hexagonal Pd6Ge2Si in P-6, (0001)-plane biaxial strain: -3.6% | RPBE | density of states within about 0.2 eV of the Fermi energy: 0.233 states/eV per atom
hexagonal ordered ScIn0.5Al0.5O3 in P-6m2, under 16 GPa | PBE | m_e*: 0.63 mₑ